First-principles data

crystal; symmetry; system; method; remark; result
alpha-Al2O3; R-3c; interstitial Ir, charge -2, spin 1/2, about C1 symmetry, nucleus: Al with 5 O at 1.80 to 2.20 Å, 2.29 Å from the atom with the most spin; HSE06; "a lower, rearranged state exists; the isotropic part lacks core polarization"; "isotropic component of the aluminum-27 hyperfine interaction 29.2 MHz; ²⁷Al anisotropic hyperfine constant b (A∥ = a + 2b) 3.51 MHz"
amorphous In-Ga oxide (In:Ga = 3:1); -; "O atom (bonded to 4 In; 3.14 Å from the defect) at an O vacancy holding two H (charge +2; as one H on metal and a hydroxyl; the missing O was bonded to 4 In; nearest metals In at 2.2 Å, In at 2.2 Å, In at 2.2 Å, In at 2.7 Å and In at 3.8 Å)"; r2SCAN; "such values missed their lab check; a learned potential made the glass; the sign means little, as η is near 1"; "NQCC C_Q for ¹⁷O 1.88 MHz; EFG tensor asymmetry 0.90"
perovskite modification of PbTiO3; -; (110) film at -2% biaxial strain, space group Pm, pseudocubic axes a ≤ b; PBEsol; not checked against measurements; "mean polar off-centring of titanium along the a axis 0.060 Å; avg. Ti polar shift ∥ b 0.260 Å; average polar displacement of Ti along c 0.000 Å"
H-containing amorphous SiOCN (11 at.% H, simulated as Si40O40N18C10H14); -; reaction Si-C + HBr → Si-Br + H-C of one molecule with one Si-C bond, at one 1.98 Å bond picked for a low transition state and for a low product, with the attacked Si bonded to 2 O, 1 N and 1 C, and the leaving C to 2 H and 2 Si at angles of 97°, 109° and 140° to the bond; r²SCAN+rVV10; "not checked against measurements; the glass is a bond-switching model"; energy of the molecular precursor state relative to the gas-phase molecule plus the empty glass -0.60 eV